| formula | system | theory | hafnium–chlorine distance for the bond that the reaction cleaves [Å] | Mayer bond index of the Hf-Cl bond that the reaction cleaves | Hf–Si distance (bond formed in the reaction) [Å] | Hf–Si Mayer BO (bond made in the reaction) | Si–Cl distance (bond formed in the reaction) [Å] | Si–Cl Mayer BO (bond made in the reaction) |
|---|---|---|---|---|---|---|---|---|
| encounter complex of HfCl₄ and SiF₂ preceding the gas-phase insertion that yields Hf(SiClF₂)Cl₃ | singlet | ωB97X-D3(BJ) | 2.46 | 0.72 | 3.41 | 0.04 | 2.51 | 0.47 |